Computed values

When the (110) surface of MgHfZn2 [Fm-3m] (4.6 Å film) is calculated with SOGGA, the work function is 3.81 eV.